Simulation summary

| compound | symmetry | method | m_pol* (large hole polaron) [m0] |
|---|---|---|---|
| KScSeS | R-3m | r2SCAN+rVV10, with polar phonons by Feynman's polaron | 1.197 |